DFT results

When CaFe2S4 [C2/c] is calculated with r²SCAN, the theoretical density is 2.75 g/cm³ and the E_coh is 4.37 eV/atom.
We ran r²SCAN+rVV10 on K2HgSn [Cmcm] and found that its theoretical density is 4.53 g/cm³, its E_hull (compound itself excluded from the hull) is -10 meV/atom and its E_coh is 1.83 eV/atom.
In the lab, MoO(PO4) (P4/n) shows a density of 4.06 g/cm³ (single crystal, directly measured density). When MoO(PO4) [P4/n] is calculated with r²SCAN, the theoretical density is 4.18 g/cm³, the E_hull (compound itself excluded from the hull) is 12 meV/atom and the E_coh is 5.55 eV/atom.
We ran r²SCAN+U on double perovskite La2NiRuO6 and found that its theoretical density is 7.19 g/cm³ and its E_hull (compound itself excluded from the hull) is -17 meV/atom.
When LaPd3Al2 [P6/mmm] is calculated with r²SCAN, the theoretical density is 7.75 g/cm³, the E_hull (compound itself excluded from the hull) is 11 meV/atom, the E_coh is 4.80 eV/atom and the density of states at the Fermi level is 0.50 per eV per atom.
We ran r²SCAN on Mn3Ni2PdAs3 [I-4m2] and found that its theoretical density is 7.22 g/cm³, its E_hull (compound itself excluded from the hull) is 21 meV/atom, its E_coh is 3.93 eV/atom and its density of states at the Fermi level is 0.31 per eV per atom.
When NaMg2OsH5 [Cmc21] is calculated with r²SCAN, the theoretical density is 3.67 g/cm³ and the E_coh is 2.97 eV/atom.
We ran r²SCAN+U on CrICl [C2/c] and found that its theoretical density is 4.00 g/cm³ and its E_hull (compound itself excluded from the hull) is 10 meV/atom.
When Li6Dy4S9 [P3m1] is calculated with r²SCAN, the theoretical density is 4.30 g/cm³ and the E_hull (compound itself excluded from the hull) is 38 meV/atom.
In the lab, As2O3 (P21/c) shows a density of 4020 kg/m³ (monoclinic (claudetite II)). When claudetite (arsenic(III) oxide) is calculated with r²SCAN+D4, the theoretical density is 4.23 g/cm³ and the E_hull (compound itself excluded from the hull) is -124 meV/atom.
We ran r²SCAN on Sr2LuPaO6 [P2_1/c] and found that its theoretical density is 7.51 g/cm³, its E_hull (compound itself excluded from the hull) is 64 meV/atom and its E_coh is 6.72 eV/atom.
When RbScSe2 [R-3m] is calculated with r²SCAN+rVV10, the theoretical density is 4.40 g/cm³ and the E_hull (compound itself excluded from the hull) is -78 meV/atom.
We ran r²SCAN+D4 on SiH3I [P2_1/c] and found that its theoretical density is 2.67 g/cm³ and its E_hull (compound itself excluded from the hull) is -16 meV/atom.
When Na2Ni3O6 [C2/m] is calculated with r²SCAN+U, the theoretical density is 4.63 g/cm³ and the E_hull (compound itself excluded from the hull) is -7 meV/atom.
We ran r²SCAN+U on Ag2MnI4 [I-42m] and found that its theoretical density is 4.87 g/cm³ and its E_hull (compound itself excluded from the hull) is 14 meV/atom.
When Ba(OH)Br·2H2O [P4/nmm] is calculated with r²SCAN+rVV10, the theoretical density is 3.75 g/cm³, the E_hull (compound itself excluded from the hull) is -15 meV/atom and the E_coh is 3.96 eV/atom.
When KGe2Te2 [P-3m1] is calculated with r²SCAN+rVV10, the theoretical density is 4.46 g/cm³, the E_hull (compound itself excluded from the hull) is 239 meV/atom, the E_coh is 3.03 eV/atom and the density of states at the Fermi level is 0.51 per eV per atom.
When KAg2F7 [C2] is calculated with BEEF-vdW, the theoretical density is 3.47 g/cm³.
We ran r²SCAN on Ca6HgPbO2 [Fm-3m] and found that its theoretical density is 5.03 g/cm³, its E_hull (compound itself excluded from the hull) is 51 meV/atom, its E_coh is 3.76 eV/atom and its density of states at the Fermi level is 0.57 per eV per atom.
When gallium niobate [Pnc2] is calculated with r²SCAN, the theoretical density is 5.90 g/cm³, the E_hull (compound itself excluded from the hull) is 22 meV/atom and the E_coh is 5.98 eV/atom.
When CsLiHgSe2 [I-4m2] is calculated with r²SCAN, the theoretical density is 5.73 g/cm³, the E_hull (compound itself excluded from the hull) is -26 meV/atom and the E_coh is 2.61 eV/atom.
We ran r²SCAN on ThGe2O6 [P6_3/mcm] and found that its theoretical density is 7.32 g/cm³, its E_hull (compound itself excluded from the hull) is 16 meV/atom and its E_coh is 6.02 eV/atom.
When HgZnTe2 [I-42d] is calculated with r²SCAN, the theoretical density is 6.82 g/cm³, the E_hull (compound itself excluded from the hull) is 5 meV/atom and the E_coh is 1.99 eV/atom.
When Cs2RbHgF5 [Pmm2] is calculated with r²SCAN, the theoretical density is 5.13 g/cm³, the E_hull (compound itself excluded from the hull) is 28 meV/atom and the E_coh is 3.26 eV/atom.
Experimentally, BiPO4 (P3121) has a density of 5.534 g/cm³ (ximengite, X-ray). When BiPO4 [P3121] is calculated with PBE, the theoretical density is 6.17 g/cm³, the E_hull (compound itself excluded from the hull) is 52 meV/atom and the E_coh is 4.95 eV/atom.
When MgNi2(BO3)2 [P2/m] is calculated with r²SCAN+U, the theoretical density is 4.26 g/cm³ and the E_hull (compound itself excluded from the hull) is -1 meV/atom.
When Hf2VF10 [Pmmm] is calculated with r²SCAN+U, the theoretical density is 4.65 g/cm³ and the E_hull (compound itself excluded from the hull) is 81 meV/atom.
When HfRhSi [Pnma] is calculated with r²SCAN, the theoretical density is 10.97 g/cm³, the E_coh is 6.61 eV/atom and the density of states at the Fermi level is 0.64 per eV per atom.
We ran r²SCAN on Cu3(OH)2F4 [P2_1/c] and found that its theoretical density is 4.49 g/cm³, its E_hull (compound itself excluded from the hull) is -5 meV/atom and its E_coh is 3.78 eV/atom.
When YCoB2 [Pnma] is calculated with r²SCAN, the theoretical density is 6.13 g/cm³, the E_hull (compound itself excluded from the hull) is 77 meV/atom and the E_coh is 5.80 eV/atom.
When Cu2ZnTiSe4 [I-42m] is calculated with r²SCAN, the theoretical density is 5.26 g/cm³, the E_hull (compound itself excluded from the hull) is 71 meV/atom and the E_coh is 3.72 eV/atom.
When barium hexathiohypodiphosphate [P2_1/c] is calculated with r²SCAN+rVV10, the theoretical density is 3.44 g/cm³, the E_hull (compound itself excluded from the hull) is -64 meV/atom and the E_coh is 4.40 eV/atom.